First-principles data

Within r²SCAN, Cu2PtSr (R3m, No. 160) is found to have an absorption of a small sphere in water (400 to 700 nm) of 21 μm²/μm³ and an absorption of a small sphere in water (700 to 1350 nm) of 9.1 μm²/μm³.
Within r²SCAN, FeMn2Zr3 (P4/mmm, No. 123) is found to have an absorption of a small sphere in water (400 to 700 nm) of 17 μm²/μm³ and an absorption of a small sphere in water (700 to 1350 nm) of 7.1 μm²/μm³.